DFT results

cubic yttrium oxide, vacancy–germanium complex (V_O–Ge_Y), charge -2, spin 1/2, on the Y site with 6 O at a mean 2.28 Å, about C1 symmetry, nucleus: Y with 5 O at 2.20 to 2.36 Å and 1 Ge at 2.94 Å, 2.94 Å from the atom with the most spin; DD-PBE0 on HSE06 geometries (remark: the isotropic part lacks core polarization); isotropic ⁸⁹Y hyperfine coupling a: -46.7 MHz; axial ⁸⁹Y hyperfine coupling b (A∥ = a + 2b): -3.53 MHz